Compound, Symmetry, System, Functional, Remark, Result
a Ge dangling bond (backed by three Ge) near the interface of HfO2 on Ge(001), -, "0.7 Å into the Ge from interface 2, the lower (001) face of Ge against HfO2, total charge 0, reaction: Ge-H → bare Ge + H in a nearby bond", r2SCAN, one path at one site in one model; only H's modes are counted; not checked against measurements, "zero-point vibrational energy (ZPVE) correction to the forward barrier height, with H -0.053 eV; ZPE(TS) − ZPE(initial state), D isotope -0.037 eV; zero-point correction to the reverse barrier with hydrogen -0.054 eV; zero-point shift of the backward barrier, ²H -0.038 eV; zero-point energy contribution to ΔE of reaction, with hydrogen 0.002 eV; ΔE_ZPE (reaction, D) 0.001 eV"
zinc-blende cadmium(II) telluride, No. 216, "Pb at the Cd position (Pb_Cd), spin magnetic moments of 1 and 0 μB in charge states +1 and 0, respectively", HISS, such values missed their lab check, "ΔE_rel at q = +1, initial geometry q = 0 0.22 eV; electron–phonon coupling strength (Huang–Rhys factor) in charge state +1, from the geometry of charge state 0 17; 1D effective phonon energy ħΩ, charge +1, +1/0 CCD 12 meV; ΔE_rel at q = 0, initial geometry q = +1 0.25 eV; electron–phonon coupling strength (Huang–Rhys factor) in charge state 0, from the geometry of charge state +1 18; 1D effective phonon energy ħΩ, charge 0, +1/0 CCD 13 meV"
P(CH₃)₃ adsorbed on Al/Cu-terminated θ-CuAl₂ (101) slab, -, -, detailed balance with unit sticking on RPBE//rev-vdW-DF2, the same calculation in rev-vdW-DF2 missed its lab check on binding energies, log10(k_des/s⁻¹) at 200 °C 12.3; log10(k_des/s⁻¹) at 300 °C 13.0; log10(k_des/s⁻¹) at 400 °C 13.4
bixbyite diindium trioxide, No. 206, "C–Ga defect pair (C_O–Ga_In), charge +3, spin 1/2, on the In site with 6 O at a mean 2.19 Å, about C1 symmetry, nucleus: In with 5 O at 2.06 to 2.17 Å, 3.53 Å from the atom with the most spin", DD-PBE0 on HSE06 geometries, probably depends on the cell's size, e²Qq/h of ¹¹⁵In 66.5 MHz; ∫(ρ↑ − ρ↓) dV over the atom's Voronoi cell 0.056 electrons
rutile GeO2, P42/mnm, "Ga on Ge's site, charge 0, spin 1/2, about Cs symmetry, nucleus: O with 2 Ge at 1.97 to 2.00 Å and 1 Ga at 2.06 Å, with the most spin", DD-PBE0 on HSE06 geometries, -, "isotropic ¹⁷O HFCC -54.3 MHz; axial component of the ¹⁷O hyperfine tensor, (A∥ − A_iso)/2 -124 MHz; ¹⁷O quadrupole coupling constant -11.3 MHz; ∫(ρ↑ − ρ↓) dV over the atom's Voronoi cell 0.809 electrons"
polar orthorhombic (Pca21) Hf₀.₇₅Zr₀.₂₅O₂ with Sr on 6.25% of the cation sites and compensating vacancies on 3.12% of the O sites, -, "stress-free cell, one SQS of composition Hf₂₃Zr₇Sr₂O₆₂, uniform +P to -P reversal, polar ↔ spacer layers", PBEsol, the same calculation in r2SCAN+rVV10 missed its lab check; real films switch at far lower fields, "intrinsic coercive field from the maximum slope of the switching path, forward 6.0 MV/cm; intrinsic coercive field from max. dE/dP along the path, backward switching 2.4 MV/cm"
the reaction SiH2I2* → SiHI2* + H* on Si-terminated MnP-type RhSi(011) (axes b < a < c) precovered with 12.6 Si per nm², -, 1.58 nm² cell, rev-vdW-DF2, not checked against measurements; the search may have missed a lower arrangement of the layer, energy of reaction with all species adsorbed separately -0.80 eV
clean GaN(10-10) surface, -, "etch step CF3I(g) → CF3 (on 1 Ga) + I (on 1 Ga), where the CF3 is held only through its F, with no bond from its C to the surface (CF3I breaking its C-I bond), 0.99 nm² supercell", r2SCAN+rVV10, not checked against measurements; a far lower form of the product probably exists, reverse barrier 0.10 eV